Ag1 As2 Nd1 (P4/nmm) was studied in r²SCAN, where its formation energy per atom equals -0.89 eV per atom.

Within HSE, Be1 F1 O3 P1 (P31c) is found to have a computed E_g^dir of 7.79 eV, a mass density of 1.74 g/cc and an energy relative to competing phases of 48 meV atom⁻¹.

H5 Li1 Pd1 Sr2 (Pmmm) was studied in r²SCAN, where its total magnetic moment per atom equals 0.00 μB/atom.

Within r²SCAN, Cr1 Pd1 S2 (R3̄m) is found to have a formation energy per atom of -0.65 eV per atom.

Fe2 Ni1 O6 V1 (Pc) was studied in r²SCAN, where its computed E_g^dir equals 0.64 eV.

O2 Rb1 Sb1 (C2/c) was studied in r2SCAN+rVV10, where its mass density equals 4.92 g/cc, its energy relative to competing phases equals -41 meV atom⁻¹ and its cohesive energy E_c equals 4.01 eV per atom.

Within r2SCAN+U, Fe9Si3O16 (Pm) is found to have a total magnetic moment per atom of 0.00 μB/atom.

Co3 Ge5 La2 (Ibam) was studied in GGA-PBE, where its total magnetic moment per atom equals 0.07 μB/atom.

Within r²SCAN, alpha-AlF3 (R-3c) is found to have a mass density of 3.25 g/cc, an energy relative to competing phases of -3834 meV atom⁻¹ and a cohesive energy E_c of 5.43 eV per atom. Measurements on it find a density of 3.197 g/cm³ (293 K) and a cohesive energy of 2067.5 kJ/mol, or 5.3571 eV per atom (298 K, enthalpy of atomisation at 298.15 K).

Within HSE, hexagonal antiperovskite Ba₃SbN is found to have a computed E_g^dir of 1.48 eV.

F6 Hf1 Rb2 (Fm3̄m) was studied in r2SCAN+rVV10, where its mass density equals 4.75 g/cc, its energy relative to competing phases equals 66 meV atom⁻¹ and its cohesive energy E_c equals 5.20 eV per atom.

Within an optimally tuned hybrid with spin-orbit coupling, I1 O1 Tl3 (P6₃/mmc) is found to have a computed energy band gap of 1.87 eV.

As2 K4 Na1 (R3̄m) was studied in r2SCAN+rVV10, where its mass density equals 1.93 g/cc, its energy relative to competing phases equals 149 meV atom⁻¹, its cohesive energy E_c equals 1.93 eV per atom and its Fermi-level density of states equals 1.33 per eV per atom.

B2 Lu4 O9 (P2₁/c) was studied in PBE0, where its computed E_g^dir equals 7.20 eV, its mass density equals 8.41 g/cc and its energy relative to competing phases equals 32 meV atom⁻¹.

Within r2SCAN+rVV10, Al1 B1 Eu1 S4 (I222) is found to have a cell volume per atom of 20.5 A^3/atom.

Cl16 Na1 Ti6 (P3̄m1) was studied in r2SCAN+rVV10, where its mass density equals 2.85 g/cc, its energy relative to competing phases equals -6 meV atom⁻¹, its cohesive energy E_c equals 4.22 eV per atom and its Fermi-level density of states equals 0.30 per eV per atom.